Computed values

crystal & symmetry & case & functional & softest optical mode frequency at q = 0 (negative if unstable) [cm^-1] \\
\hline
GeSn & P63mc & +1.6% [11-20] uniaxial strain, lateral dimensions fixed & PET-OMat-S (machine-learned potential) & 33.30 \\
Mn2V & P-3m1 & - & PET-OMat-S (machine-learned potential) & -56.36 \\
Pd6ScTa & P4/mmm & - & PET-OMat-S (machine-learned potential) & 99.46 \\
2H-molybdenum ditelluride & P63/mmc & - & rev-vdW-DF2 & 24.62 \\
SiS2-type beryllium chloride & - & - & r2SCAN+D3(BJ) & 75.69 \\
CdHgS2 & P-4m2 & +2% uniaxial strain along [110] & MACE-MPA-0 (machine-learned potential) & 34.15 \\
MgZnO2 & Pmn21 & -2.4% uniaxial strain along [001], other dimensions held & rigid-ion Morse (force field) & 66.13 \\
MgSiN2 & P3m1 & on the lattice of MgGeN2 & DFT (PBE) & 222.3 \\